ordered Ga₀.₅Al₀.₅P (P1, no. 1), neutral missing gallium atom (site 2 of 2), 32-atom cell, from the pure elements | DFT (PBEsol) | E_form 4.65 eV
Ga₄Al₃As₇ (Cm, no. 8), neutral aluminum on the arsenic site (site 3 of 7), 42-atom cell, from the pure elements | PBEsol+D3(BJ) (remark: doubtful: it includes the strain energy of another functional's geometry) | E_form 3.02 eV
Laves phase KBi₂, neutral missing bismuth atom, 24-atom cell, Bi-rich | SCAN (remark: doubtful: it includes the strain energy of another functional's geometry) | E_form 1.03 eV
NbTaTi₂Si₄ (Pmmm, no. 47), neutral niobium on the silicon site (site 2 of 2), 32-atom cell, from the pure elements | PET-OMAD-S (machine-learned potential) | E_form 0.48 eV
MoGeSi (I4mm, no. 107), neutral molybdenum on the germanium site, 27-atom cell, from the pure elements | AM05 (remark: doubtful: it includes the strain energy of another functional's geometry) | E_form 2.99 eV
In₂GaAs₃ (P3m1, no. 156), neutral hydrogen interstitial defect, 24-atom cell, from the pure elements | DFT (PBE) (remark: doubtful) | E_form 1.06 eV
GeSi5N8 (F-43m), neutral Ge-on-Si antisite (6-fold site), 28-atom cell, from the pure elements | PET-OMat-S (machine-learned potential) | E_form 2.86 eV
ordered Hf₀.₂₅Ti₀.₇₅O₂ (Immm, no. 71), neutral hafnium on the titanium site (site 2 of 2), 36-atom cell, from the pure elements | SCAN (remark: doubtful: it includes the strain energy of another functional's geometry) | E_form -1.44 eV
In₅Al₂As₇ (Cm, no. 8), neutral missing arsenic atom (site 2 of 7), 42-atom cell, from the pure elements | DFT (PBE) (remark: doubtful) | E_form 2.15 eV
Ti₄CN₃ (R3̄m, no. 166), neutral missing carbon atom, 32-atom cell, from the pure elements | optB86b-vdW (remark: doubtful: it includes the strain energy of another functional's geometry) | E_form 1.26 eV
η2-AlCu (C2/m, no. 12), neutral missing aluminum atom (next to 3 Al and 8 Cu), 30-atom cell, Cu-rich | DFT (PBEsol) | E_form 1.36 eV
Sb₆Se₄Te₅ (P1, no. 1), neutral selenium on the tellurium site (site 5 of 5), 30-atom cell, from the pure elements | SCAN (remark: doubtful: it includes the strain energy of another functional's geometry) | E_form -0.47 eV
In₆P₃As₂Sb (P1, no. 1), neutral arsenic self-interstitial, 24-atom cell, from the pure elements | DFT-LDA (remark: doubtful: it includes the strain energy of another functional's geometry) | E_form 2.56 eV
GaAl₂N₃ (Cm, no. 8), neutral missing gallium atom (site 2 of 2), 24-atom cell, from the pure elements | r2SCAN+D3(BJ) (remark: doubtful: it includes the strain energy of another functional's geometry) | E_form 7.53 eV
ordered Sn₀.₀₆₂₅Ge₀.₁₈₇₅Si₀.₇₅ (P1, no. 1), neutral germanium on the silicon site (site 5 of 12), 32-atom cell, from the pure elements | MACE-MPA-0 (machine-learned potential) | E_form 0.01 eV
NaLiTaNbO₆ (R3, no. 146), neutral missing oxygen atom (3-fold site), 40-atom cell, from the pure elements | DFT (PBEsol) | E_form 6.25 eV